Computed values

compound & space group & case & method & remark & result \\
\hline
SiGe₁₅ & P3m1, no. 156 & ε_biax = +2% in the (0001) plane & PBEsol & doubtful & strain energy 8.588 meV per atom \\
BiSb₃S₂Te₄ & R3m, no. 160 & ε_biax = +1.2% in the (001) plane & PBE+D3(BJ) & - & strain energy 2.072 meV per atom; mean in-plane normal stress in the tension-positive convention 0.922 GPa \\
Mg₃ZnO₄ & R3̄m, no. 166 & +0.5% strain applied along the [0001] axis & PBE+D3(BJ) & - & strain energy 0.189 meV per atom; longitudinal stress in uniaxial tension (+) or compression (−) 1.524 GPa \\
Zn₄ZrP₂As₂ & P4/mmm, no. 123 & ε_biax = +1% in the (001) plane & SevenNet-l3i5 (machine-learned potential) & - & strain energy 1.507 meV per atom; mean in-plane normal stress in the tension-positive convention 1.182 GPa \\